Q: What does rev-vdW-DF2 give for monolayer ZrS2 on a polar monolayer of α-In2Se3-type Ga2Se3 (1×1 on 1×1 cells, the polar layer strained to fit, the polar layer's dipole away from ZrS2, which lies on its sixfold side) (remark: not checked against measurements)?
A: The V(top vacuum) − V(bottom vacuum) is -1.234 V.

Task: estimate the HSE06 on r2SCAN+rVV10 geometries result for 1L AgScP2Se6 (CuInP2S6 prototype) (relaxed from a polar start, dipole up) (remark: not checked against measurements; it has no polar well).
Answer: V(top vacuum) − V(bottom vacuum) 0.002 V